Calculated properties

Crystal; Symmetry; System; Functional; Remark; Result
MnP-type RhSi(001), Si termination, smooth bare surface; -; as-cut d_12 = 0.93 Å, second layer (Rh), 1x1 surface unit cell; r2SCAN + Boltzmann transport; this method missed its lab check on pure metals; "fraction of drift momentum lost in surface scattering, 1 - p (0 if specular) 0.241; resistivity size-effect coefficient per surface, Δρ × t, thick-film limit, average over current directions 33.83 μΩ cm nm; thickness-normalized surface resistivity contribution, Δρ·t per surface, thick film, [010] current direction 3.96 μΩ cm nm; thickness-normalized surface resistivity contribution, Δρ·t per surface, thick film, [100] current direction 63.73 μΩ cm nm; surface diffuseness 1 − p of the unrelaxed structure (0 = fully specular) 0.330; fully diffuse value of one surface's contribution to (ρ − ρ_0)d in a thick film 140.52 μΩ cm nm"
aqueous cleavage of the B-O bond of [B(OH)F2-OSiH3]⁻ (a cluster model of borosilicate glass) by water (helped by H3PO4); -; with 3 extra water molecules treated explicitly, 1 mol L⁻¹ etchant, via a dissociative pathway; ωB97M-V/SMD//B3LYP-D4; this method missed its lab check; "Gibbs free energy barrier at 25 °C (largest rise from the reactants or any preceding minimum) 69.3 kJ mol⁻¹; log10 k (Eyring, per bond, k in s⁻¹, 25 °C, 1 M etchant) 0.7; log10 of the bimolecular Eyring rate constant per bond (L mol⁻¹ s⁻¹, 25 °C, dilute limit) 0.7"
amorphous gallium zinc oxide with an atomic Ga:Zn ratio of 1:5; -; "Ga atom (neighbours O at 1.83, 1.86, 1.86 and 1.89 Å; nearest metal Zn at 2.83 Å), undefected host, quenched structure no. 2"; r²SCAN; "not checked against measurements; a learned potential made the glass"; initial-state Ga 1s core-level shift (CLS) from the mean Ga binding energy in the defect-free film 0.11 eV
low-density a-InGaZnO₄ model with ρ = 5.53 g·cm⁻³; -; "O atom (bonded to 1 Ga and 3 Zn; 3.64 Å from the defect) at an O vacancy (charge 0; the missing O was bonded to 1 Ga and 2 Zn; nearest metals Zn at 1.7 Å, Ga at 1.9 Å, Zn at 2.5 Å, Zn at 3.3 Å and Ga at 3.8 Å)"; LAK on r2SCAN geometries; "such values missed their lab check; a learned potential made the glass; it may ionize in a larger cell"; ¹⁷O quadrupolar coupling constant C_Q 1.93 MHz
B interstitial at the Σ3 (111)[11̄0] symmetric tilt grain boundary in CsCl-type NiAl; -; most stable interstitial site, solute coverage of 1 atom per 0.57 nm²; r²SCAN; not checked against measurements; interstitial segregation energy with respect to bulk NiAl (negative if segregation is exothermic) -1.51 eV
VSi₂ (vanadium disilicide); P6₂22; (101̄1) surface, outer planes as cut: VSi/V/VSi/Si at depths of 0.0/0.6/1.1/1.7 Å; RPBE//rev-vdW-DF2; not checked against measurements; surface energy per unit area (at mid-range chemical potentials) 2.44 J m-2
Si adatom on Si-terminated fluorite CoSi2(111); -; most stable termination, unreconstructed; RPBE; "the same calculation in r2SCAN missed its lab check on pure metals' adatoms; its lowest form is Si on Co's site plus Co adatom; this ideal face wouldn't be stable in equilibrium"; "energy barrier to migration 0.88 eV; migration barrier counted from the lowest metastable state on its path 0.66 eV"
reaction MoCl4(g) + 3/2 Si2H6(g) → MoSi2(s) + SiCl4(g) + 9/2 H2(g); -; -; optB88-vdW//rev-vdW-DF2; this method missed its lab check, putting depositions too far uphill; "reaction energy without zero-point or thermal corrections -4.03 eV; reaction free energy at 200 °C with each gas at 1 bar -5.25 eV; reaction free energy at 300 °C with each gas at 1 bar -5.48 eV; reaction free energy at 400 °C with each gas at 1 bar -5.70 eV"
L12 YIn₃; -; monocrystalline with (110) top facet, current flow along [001], zero surface specularity; r2SCAN + a Boltzmann size-effect model; "not checked against measurements; its bulk resistivity comes from a calculation that missed its lab check"; "ρ(295 K) of a square wire, w = h = 5 nm 37.3 uOhm cm; ρ(295 K) of a square wire, w = h = 10 nm 25.3 uOhm cm; ρ(295 K) of a square wire, w = h = 20 nm 19.2 uOhm cm"
a-SiO₂ (4.1 OH/nm²); -; "reaction [C4H10O3P]* + Ru(tmm)(CO)3 → [C4H10O3P]Ru(tmm)(CO)2* + CO (Ru(tmm)(CO)3 = tricarbonyl(trimethylenemethane)ruthenium) at a full inhibitor layer of butylphosphonic acid (bound by BuPO3H2 + OH* → PC4H10O3* + H2O; 3.4 per nm²), in-plane cell area 1.45 nm², pressure of the gas 10 Pa"; transition-state theory on ωB97M-V//r2SCAN+rVV10; "not checked against measurements; one patch of a glass that a learned potential made; the slab has a lower form; with estimated vibrations"; "Arrhenius activation energy of the gaseous product's desorption step, 250 °C 0.35 eV; decadic logarithm of the rate constant for release of the gaseous product from the surface in s⁻¹ at 250 °C 11.8"
Si₂₂C₂₂O₃₃H₆₆ supercell representing low-k OSG (SiCOH) with one terminal methyl per Si; -; one Ar atom, at one supercell's bottleneck, with a closest Ar–H contact of 2.64 Å and its centre 2.17 Å from the nearest atom of the empty host; r2SCAN on r2SCAN+rVV10 geometries; "not checked against measurements; the glass is a bond-switching model"; "E_a for permeation (highest transition state on the easiest route through the glass vs. the free gas) 0.45 eV; E_a for diffusion (highest transition state on the easiest route through the glass vs. the most stable site) 0.48 eV"
Si0.5Ge0.5(100)-(2×1), with one H on each dimer atom; -; PH3 adsorbed, 1.22 nm² cell, gas at 10 Pa; transition-state theory on HSE06-D3(BJ)//r2SCAN+rVV10; "not checked against measurements; one random arrangement of the alloy"; base-10 logarithm of the equilibrium fractional coverage of the intact adsorbate at 250 °C, without reactions -7.5
the reaction Mo(OH)N* → MoN* + OH* on Mo/N-terminated β-Mo2N(001); -; -; harmonic transition-state theory on optB88-vdW//rev-vdW-DF2; the same calculation in rev-vdW-DF2 missed its lab check on barriers; "log10(k_1/s⁻¹), forward step, T = 200 °C -1.1; log10(k_1/s⁻¹), forward step, T = 300 °C 1.3; log10(k_1/s⁻¹), forward step, T = 400 °C 2.9; log10 of the backward rate constant in site⁻¹ s⁻¹ at 300 °C and unit coverages 9.6"
F interstitial in amorphous Ga₂O₃; -; fluoride site in the -1 state, F bound to 3 Ga (1.97, 2.26, 2.32 Å), E_F at the CB edge, vs. ½F₂; DD-PBE0; "a learned potential made the glass; not checked against measurements; one site in one model"; defect formation energy, q = -1 -3.95 eV
the C40 VSi2(0001) / 4 atomic planes of hcp Ru(0001) / C40 VSi2(0001) junction; -; listed from the bottom up, matched at 1:3:1 surface cells, strained by up to 2.2%, close-packed rows parallel; r²SCAN; "this method missed its lab check; an idealized interface"; interfacial work of adhesion between Ru and the overlying VSi₂ 4.81 J m-2
HCN on the silicon-terminated (021) surface of C49-phase TiSi₂ (lattice parameters a < c < b); -; -; optB88-vdW//rev-vdW-DF2; the same calculation in rev-vdW-DF2 missed its lab check on binding energies; "ΔG_ads (harmonic approximation, 200 °C, 10 Pa) -0.64 eV; ΔG_ads (harmonic approximation, 300 °C, 10 Pa) -0.38 eV; ΔG_ads (harmonic approximation, 400 °C, 10 Pa) -0.12 eV"